DFT results

MACE-MPA-0 (machine-learned potential) run on Ge2BiSbTe5 (space group Cm), (010) surface, 6.0 Å film finished: surface energy γ = 0.08 J m-2
PBE+D3(BJ) run on InGaSb2 (space group P3m1), (11-20) surface, 4.5 Å film finished: surface energy γ = 0.49 J m-2
MACE-MPA-0 (machine-learned potential) run on B1 AlN (001), film thickness 14.2 Å finished: surface energy γ = 1.27 J m-2
BLYP run on YLuO₃ (112̄0) (space group #156), film thickness 5.4 Å (remark: doubtful: it includes the strain energy of another functional's geometry) finished: surface energy γ = 1.34 J m-2